Calculated properties

Task: estimate the r2SCAN+rVV10 result for tetragonal W5Si3(100)/cubic Cr3Si(100).
Answer: work of separation W_sep 4.40 J m-2, shortest interatomic distance across the interface 2.36 Å and junction contact potential 0.288 eV

Task: estimate the r2SCAN+rVV10 result for hexagonal Mg(0001)/trigonal PtS2(0001) (remark: this method failed a lab check: work of separation).
Answer: work of separation W_sep 0.828 J m-2

Q: What does r2SCAN+rVV10 give for tetragonal TaO2(101)/hexagonal Nb2AlC(0001), fit 2?
A: The work of separation W_sep is 3.33 J m-2, the shortest interatomic distance across the interface is 2.12 Å and the junction contact potential is -0.937 eV.

Q: What does r2SCAN+rVV10 give for tetragonal Ga2AsP(100) [zincblende (110)]/tetragonal Cu2WS4(001), fit 2?
A: The work of separation W_sep is 0.297 J m-2, the shortest interatomic distance across the interface is 2.82 Å and the interface dipole barrier is 0.442 eV.